With r2SCAN+rVV10, we obtain for K2MnU2Te6 in C2/m a density of states at the Fermi energy of 0.18 per eV per atom.

Calculations on Fr3OsF7 in P4/mbm with DFT-r2SCAN yield a total magnetic moment per atom of 0.18 Bohr magnetons per atom.

Calculations on Ba2CrUS6 in C2/m with DFT-r2SCAN yield an electron effective mass perpendicular to the bc plane of 0.81 m_e, an electron effective mass along [001] of 28 m_e and a b-axis electron effective mass of 30 m_e.

With r2SCAN+rVV10, we obtain for AuBi2Se in R-3m a width of the energy range where the principal components of Re ε differ in sign of 0.00 eV and a ⟨ε2^inter⟩ (800–2500 nm) of 38.